α-cristobalite SiO$_2$(101) surface with 4.9 single silanol groups/nm², reaction O-SiH2(NEt2)* + N2H4 → O-SiH2(NHNH2)* + HNEt2 (co-reactant's ligand exchange; following O-H* + SiH2(NEt2)2 → O-SiH2(NEt2)* + HNEt2; the grafted Si is bonded to one O of the surface), A$_{cell}$ = 1.63 nm²
functional: transition-state theory on HSE06-D3(BJ)//r2SCAN+rVV10 with a ωB97M-V cluster correction
remark: r2SCAN+rVV10 missed its lab check on barriers; a higher saddle may lie on the way; the products lie above the transition state
log_10 k(300 °C) for barrier crossing by the adsorbed reactant (k in s⁻¹): 3.8
log_10 k(400 °C) for barrier crossing by the adsorbed reactant (k in s⁻¹): 4.9